Compound & System & Method & Remark & Result \\
\hline
gas-phase insertion reaction of SiCl$_{2}$ with TaBr$_{5}$ giving Ta(SiBrCl$_{2}$)Br$_{4}$ & - & ωB97M-V//ωB97X-D3(BJ) & this method missed its lab check on transition metals' reaction enthalpies; the bond is only partly broken in the product & reaction enthalpy at 298 K -116.6 kJ/mol; Gibbs energy of reaction at 100 °C and 1 bar -49.6 kJ/mol; Gibbs energy of reaction at 200 °C and 1 bar -30.8 kJ/mol; Gibbs energy of reaction at 300 °C and 1 bar -12.0 kJ/mol; Gibbs energy of reaction at 400 °C and 1 bar 6.7 kJ/mol \\
gas-phase reaction Si(CH3)3(N(CH3)2) + SiCl(OSiH3)3 → SiCl(CH3)3 + Si(OSiH3)3(N(CH3)2) & second reactant: a molecular model of a chloride; surface modeled: silica & r2SCAN-D4//ωB97X-D3(BJ) & not checked against measurements & reaction enthalpy at 298 K -30.5 kJ/mol \\